crystal, symmetry, system, theory, remark, WF [eV]
SrCoGe2, R-3m, "(11-20) surface, 4.0 Å film", r²SCAN, doubtful, 3.52
TiMn2S6, C2/m, "sheet, 1 layer", LDA, -, 6.05
Mg3Sc4Rh, P4/mmm, "(110) surface, 11.5 Å film", r2SCAN+D3(BJ)-ATM, "doubtful: the cells may be in different spin or electronic states, so their differences needn't come from the stated change", 3.52
Al2 Ba1 Ge2, I4/mmm, "(101)-oriented surface, 4.0 Å thick layer", LDA, -, 4.18
Co2 Cu1 Ti2, P4/mbm, "(100)-oriented surface, 10.0 Å thick layer", HSE, -, 3.87
HgI2, -, "neutral I vacancy (site 1 of 3) in a sheet, 24-atom cell", HSE, doubtful, 4.41
Ir2 Rh1, P-3m1, "(0001)-oriented surface, 19.8 Å thick layer", TM, -, 5.52
MnFe3Ni2, P4mm, "(110) surface, 6.0 Å film", HSE, doubtful, 4.38
Co3 Pd2 Pt1, -, "slab model of the (100) surface, approximately 11 Å thick, indexed in the ordered unit cell, with Ir on the outermost Pd sites", optB88-vdW, -, 5.11
Ge1 In2 S1 Te2, I4mm, "(110)-oriented surface, 11.8 Å thick layer", GGA-PBEsol, -, 4.23
MoPt2, -, "(001) film, about 12 Å thick", PBEsol+SOC, -, 5.48
C3 Nb4 V2, P31m, "(10-10)-oriented surface, 18.2 Å thick layer", HISS, -, 3.27